| Crystal | Space group | System | Theory | Result |
|---|---|---|---|---|
| Ca4CdAs | P4/mmm | - | BEEF-vdW | volume 33.6 Å³/atom |
| CdHgSe2 | Cm | +0.75% biaxial strain in the (001) plane | r2SCAN | energy relative to the unstrained cell 0.579 meV/atom; mean in-plane stress, positive in tension 0.422 GPa |